Formula, Space group, System, Method, Remark, Result
IrSbP, "P2_1/c, #14", -, PET-OMat-S+D3(BJ) (machine-learned potential), -, E_f -0.61 eV/atom
ordered In0.75Al0.25As, "Cm, #8", "point defect Fe_Al (site 2 of 2), 1 in 6", LDA, "doubtful: the moment doesn't fit the electron count, so bands are partly filled on this k-mesh", total magnetization of the cell 4.571 Bohr magnetons; largest local magnetic moment (spin contribution) 3.194 Bohr magnetons